Hg1 I1 N1 O3 [Pnma] / HSE06+D3 / volume 21.0 Å3/atom
Cu1 In3 Sr1 [I4mm] / r²SCAN / volume 24.8 Å3/atom
ordered Mg0.25Hg0.5Zn0.25S [R3m] / r²SCAN / volume 23.5 Å3/atom
MnSi2 [I4/mmm] / PET-OMat-S (machine-learned potential) / volume 11.8 Å3/atom